Computed values

At the r2SCAN meta-GGA level, a vacancy–Te defect pair (V_In–Te_As) in CuAu-I ordered In0.5Ga0.5As (space group P-4m2) ((001) layers occupied alternately by In and Ga (in practice a mostly random solid solution), charge q = -2) (remark: such values missed their lab check, which had only other elements; one k-point can split like atoms by about 0.3 eV) shows an initial-state chemical shift of the Ga 2p binding energy with respect to the defect-free host, averaged over 2 atoms located 5.0 Å from the center of the defect of -0.57 eV.
According to r2SCAN meta-GGA, a Se–As defect pair (Se_As–As_Ga) in zinc-blende gallium monoarsenide (space group F-43m) (charge state +1) (remark: such values missed their lab check, which had only other elements; one k-point can split like atoms by about 0.3 eV) has an initial-state chemical shift of the Ga 2p binding energy with respect to the defect-free host, averaged over 3 atoms located 3.1 Å from the center of the defect of 0.39 eV and an initial-state chemical shift of the Ga 2p binding energy with respect to the defect-free host, averaged over 5 atoms located 4.3 Å from the center of the defect of 0.33 eV.
At the r2SCAN meta-GGA level, O on P's site next to O on P's site in zinc-blende GaP (space group F-43m) (charge -2) (remark: such values missed their lab check, which had only other elements; one k-point can split like atoms by about 0.3 eV) shows an initial-state chemical shift of the gallium 2p binding energy for one atom 1.9 Å from the centre of the defect, referenced to the perfect lattice of -0.84 eV, an initial-state chemical shift of the gallium 2p binding energy for one atom 2.1 Å from the centre of the defect, referenced to the perfect lattice of -0.11 eV, an initial-state chemical shift of the gallium 2p binding energy for one atom 2.4 Å from the centre of the defect, referenced to the perfect lattice of -0.42 eV, an initial-state chemical shift of the gallium 2p binding energy for one atom 2.9 Å from the centre of the defect, referenced to the perfect lattice of -0.53 eV, an initial-state chemical shift of the gallium 2p binding energy for one atom 3.0 Å from the centre of the defect, referenced to the perfect lattice of -0.06 eV and an initial-state chemical shift of the phosphorus 2p binding energy for one atom 3.1 Å from the centre of the defect, referenced to the perfect lattice of -0.93 eV.
According to r2SCAN meta-GGA, a Li–Ca defect pair (Li_i–Ca_Ga) in wurtzite gallium mononitride (charge state 0) (remark: such values missed their lab check, which had only other elements) has an initial-state chemical shift of the gallium 2p binding energy for one atom 1.9 Å from the centre of the defect, referenced to the perfect lattice of 0.19 eV, an initial-state chemical shift of the Ga 2p binding energy with respect to the defect-free host, averaged over 2 atoms located 2.0 Å from the center of the defect of 0.13 eV, a Ga 2p BE(defective) − BE(pristine), initial state only, 2-atom mean for the lower-valued of 2 kinds of site at 3.8 Å from the defect centre of 0.41 eV and an initial-state chemical shift of the gallium 2p binding energy, referenced to the perfect lattice, for the atom with the higher value of 2 distinct kinds lying 3.8 Å from the centre of the defect of 0.44 eV.